Computed values

Calculations on SiBr3* dissociation into SiBr2* and Br* on the Si-terminated C49-TiSi2(021) surface (a < c < b) with rev-vdW-DF2 (remark: not checked against measurements) yield a ΔE of reaction with adsorbates at infinite separation of -0.76 eV.
Calculations on a cluster of 6 Ru atoms on the bare TiN(100) surface (most stable structure that is 3D or stands on the surface) with r2SCAN+rVV10 yield a r_min(Ru-Ru) within the cluster of 2.45 Å, a minimum distance to surface N atoms of 1.97 Å, a net Bader charge of the cluster of -1.16 e, a net Hirshfeld spin moment of the cluster of 4.0 Bohr magnetons and an energy to detach the cluster from the support with its shape held frozen (positive if bound) of 12.81 eV.
With ωB97X-D3(BJ), we obtain for gaseous WBr6⁻ (doublet, anion of: tungsten hexabromide) a Hirshfeld charge on W of 0.35 e, a minimum Hirshfeld atomic charge q(Br) of -0.24 e, a most positive bromine Hirshfeld atomic charge of -0.21 e, a Hirshfeld ρs(W) of 0.78, a lowest integrated spin density on a single Br atom (Hirshfeld partitioning) of 0.03 and a highest Hirshfeld atomic spin density on any Br atom of 0.06.
With PBEsol on HSE06 geometries, we obtain for the model's only O atom bonded to three Hf and one Ge in the amorphous HfO2 in a stack of HfO2/Ge(001) stack (remark: atoms' shifts narrowly missed their lab check; one small model of the interface) an oxygen 1s core-level binding-energy shift (initial state) from the average over the amorphous HfO2 interior of 0.82 eV.
With PBEsol ΔSCF on HSE06 geometries, we obtain for a Ga atom (bonded to 4 O at 1.83 to 1.89 Å; 0.5 Å into the amorphous InGaZn4O7 from the interface) in a stack of amorphous HfO2 on amorphous InGaZn4O7 (remark: atoms' shifts narrowly missed their lab check; one small model of the interface) an EB − ⟨EB⟩ for Ga 2p (average taken inside the amorphous InGaZn4O7) of -0.18 eV, a Ga 2p binding energy shift without final-state screening, measured from the average line inside the amorphous InGaZn4O7 of -0.17 eV and a Ga 2p binding-energy shift due to final-state effects (reference: average line inside the amorphous InGaZn4O7 film) of -0.01 eV.
Calculations on the gas-phase insertion RhH(CO)4 + SiH2 → Rh(SiH3)(CO)4 with transition-state theory with Eckart tunneling on PBE0-D3(BJ)//ωB97X-D3(BJ) (remark: the same calculation in ωB97M-V missed its lab check on rates; a lower saddle may exist; overstated, as the saddle lies below the reactants; may be far slower at low pressure) yield a log10 of the high-pressure-limit rate constant (cm³ molecule⁻¹ s⁻¹) at 100 °C of -9.4, a log10 of the high-pressure-limit rate constant (cm³ molecule⁻¹ s⁻¹) at 200 °C of -9.3, a log10 of the high-pressure-limit rate constant (cm³ molecule⁻¹ s⁻¹) at 300 °C of -9.3 and a log10 of the high-pressure-limit rate constant (cm³ molecule⁻¹ s⁻¹) at 400 °C of -9.4.
With vdW-DF2, we obtain for pyridine adsorbed on bare Ta(110) (coverage 0.81 per nm², intact) (remark: the same calculation in r2SCAN+rVV10 missed its lab check) an adsorption energy (negative if bound) of -1.55 eV.
Calculations on gaseous AsFCl2⁻ (doublet, anion of: dichlorofluoroarsine) with ωB97X-D3(BJ) yield a zero-point vibrational energy of 0.094 eV.
With r2SCAN with HSE06 band edges, we obtain for a Ti atom occupying a La lattice site in A-La2O3 (remark: such peaks were too low in GaN; this method missed its lab check on levels) a free-to-bound emission peak (radiative hole capture, initial q = 0) of 2.99 eV.
Calculations on pyrite-type SiP2 (Pa-3) with optB88-vdW//rev-vdW-DF2 (remark: not checked against measurements) yield an enthalpy of formation at 298 K from solid Si and black phosphorus (harmonic approximation) of -0.104 eV atom⁻¹.
Calculations on Fe-doped Pbcn HfO2 (18.8 cat.% Fe) with compensating O vacancies on 4.69% of O sites (stress-free, Hf26Fe6O61 SQS supercell, one configuration) with HSE06 on r2SCAN+rVV10 geometries (remark: not checked against measurements) yield a calculated energy band gap (counting any defect levels) of 3.6 eV.
Calculations on aqueous [Cd(OH)3(H2O)2]⁻ (trigonal bipyramidal, singlet) with ωB97M-V/SMD//B3LYP-D4 with 12 explicit outer waters yield an avg. total IAO charge on outer H₂O of -0.46 e.
With r2SCAN with HSE06 band edges, we obtain for an interstitial Zn atom in wurtzite BeO (under the most favourable growth conditions for the dopant, Δμ_Zn = 0 eV relative to the elemental phase) (remark: a lower state may be missing; not checked against measurements) a formation energy (charge 0, Fermi level at VBM) of 11.04 eV, a formation energy (charge -1, Fermi level at VBM) of 19.94 eV and a formation energy (charge -2, Fermi level at VBM) of 27.84 eV.
With transition-state theory on HSE06-D3(BJ)//r2SCAN+rVV10, we obtain for the reaction O-H* + SiH2I2 → O-SiHI2* + H2 (first ligand exchange) on α-cristobalite SiO2(101) at a hydroxyl coverage of 4.9 nm⁻² (one OH per silanol Si) (simulation cell of area 1.63 nm²) (remark: r2SCAN+rVV10 missed its lab check on barriers) a log10(k/s⁻¹) from the adsorbed state at 300 °C of -1.0 and a log10(k/s⁻¹) from the adsorbed state at 400 °C of 0.9.
With r2SCAN+rVV10, we obtain for SiMeCl3 adsorbed on bare α-Al2O3(0001) (associative (non-dissociative) adsorption at 0.73 nm⁻²) (remark: at best metastable, as a reacted form is lower in r2SCAN+rVV10) a total Bader charge summed over the adsorbate atoms, net of nuclear charge of 0.00 e and an E_vac(after adsorption) − E_vac(before adsorption) of -0.29 eV.
With r2SCAN+rVV10, we obtain for a 180° ferroelectric domain wall lying in the (31-40) plane of wurtzite CuBr (stepped IDB* (a kink each 3½ cells), propagating through movement of those kinks, under +3% c-plane biaxial strain) (remark: not checked against measurements; small changes of the gap are unreliable) a calculated energy band gap (of a single domain, on the supercell's k-mesh) of 0.9 eV, a calculated energy band gap (with the walls, on the supercell's k-mesh) of 0.9 eV, a ΔEv (relative to single domain) of -0.04 eV and a conduction band edge relative to a single domain's of -0.03 eV.